| formula | space group | case | method | remark | density of states N(E) averaged over approximately EF ± 0.4 eV [states/eV per atom] |
|---|---|---|---|---|---|
| simple cubic Ge | Pm-3m | neutral O interstitial, 32-atom cell | GFN1-xTB (tight binding) | - | 0.508 |
| ordered Sn0.125Si0.375Ge0.5 | P3m1 | - | GGA-PBEsol | - | 0.089 |
| Hf2NbTaV8 | R3m | - | GGA-PBE | doubtful | 1.470 |
| MoSi6TaW | Fmm2 | neutral vacant Si site (VSi) (next to 3 Mo, 5 Si, 1 Ta and 1 W), supercell size: 27 atoms | GGA-PBEsol | doubtful: the average over energy may be far from the value at the Fermi level itself, and can even change the other way | 0.354 |